DFT results

With LDA, we obtain for Hg2Cd3S4Te (R3m, no. 160) (remark: doubtful: it includes the strain energy of another functional's geometry) an E_f of -0.47 eV atom⁻¹.